Calculated properties

Calculations on one impact of a neutral 5 eV H atom on Si(100)-(2×1), with one H on each dimer atom (incident along the normal, aimed at a point 0.1 Å from the highest Si atom, on a line that passes 0.58 Å from H 1.4 Å above the top and 0.10 Å from Si at the top, slab at 0 K, depths below the host's highest atom, negative above it) with r2SCAN molecular dynamics (remark: one trajectory, not a mean) yield a projectile depth at 0.3 fs of -4.16 angstrom, a projectile depth at 2.3 fs of -3.53 angstrom, a projectile depth at 4.4 fs of -2.90 angstrom, a projectile depth at 6.4 fs of -2.27 angstrom, a projectile depth at 8.7 fs of -1.59 angstrom and a projectile depth at 11.5 fs of -1.05 angstrom.